First-principles data

| Formula | Case | Functional | Remark | Lowest segregation energy, referenced to a substitutional site in bulk TiSi₂ (negative values favour segregation) [eV] |
|---|---|---|---|---|
| Zn_Si at the (011) twin boundary in C54 TiSi₂ | 1.13 nm² of boundary area per solute atom, cell axes in order of increasing length a, b, c | r²SCAN | not checked against measurements | -0.19 |